DFT results

## GaAl4N5 (I4/m), -4.5% uniaxial strain along [100]
DFT-PBEsol results
average volume per atom: 8.3 A^3/atom